Calculated properties

monoclinic K2NpPuS4 [P2/m] by r2SCAN+rVV10 shifted to the HSE06 gap -> calculated optical absorption onset relative to Eg 0.14 eV, direct optical absorption onset E_onset at 10 μm⁻¹ 1.87 eV, direct-transition absorption coefficient α(589 nm) 17 per μm, theoretical maximum power conversion efficiency of a 0.5 μm thick solar cell from direct absorption 28.1 %
epsilon-FeO(OH) by r2SCAN+U -> C11 302 GPa, C12 80.0 GPa, C13 91.6 GPa, C22 226 GPa, C23 82.6 GPa, C33 281 GPa
tetragonal Ni9Ge2Sb [P4/mmm], 121Sb Mössbauer spectroscopy by DFT-r2SCAN -> Sb IS vs. InSb 2.87 mm/s, signed quadrupole coupling constant (QCC) of Sb -1.42 mm/s, electric field gradient (EFG) Vzz at antimony nuclei 3.25 ×10²¹ V/m², EFG asymmetry parameter η at the Sb site 0.00
cubic K2LiVF6 [Fm-3m] by r2SCAN+U -> distance between the nearest vanadium and fluorine atoms 1.94 Å, distance between the nearest lithium and fluorine atoms 2.05 Å, distance between the nearest potassium and fluorine atoms 2.83 Å
LaSi2P6 [Cmc21] by DFT-r2SCAN -> C11 166 GPa, C12 30.9 GPa, C13 32.9 GPa, C22 125 GPa, C23 35.2 GPa, C33 107 GPa
Mg3Cu4Al2 [C2/m] by DFT-r2SCAN -> energy width ΔE of the hyperbolic window 0.00 eV, ⟨ε2^inter⟩ (800–2500 nm) 56
monoclinic K3Th2NpN6 [C2/m] by DFT-r2SCAN -> average QTAIM charge of K 0.77 e, average QTAIM charge of Th 2.38 e, average QTAIM charge of Np 2.38 e, average QTAIM charge of N -1.57 e
cubic Lu4Os7Ge6 [Im-3m] by DFT-r2SCAN -> magnetic moment 0.09 μB/atom